Simulation summary

Calculations on interstitial-type H defect near the boundary of non-crystalline ZrO2 on non-crystalline Al2O3 (1.4 Å from interface 2 in a-Al2O3, bonded to 1 O for q = +1 and to 1 Zr for q = -1) with TASK (remark: one site in one model; a metastable level in HSE06; the H stays a proton, with its electrons on the stack's own atoms; the same calculation in HSE06 missed its lab check) yield a defect level (0/-1) above E_V of a-ZrO2 of 2.56 eV.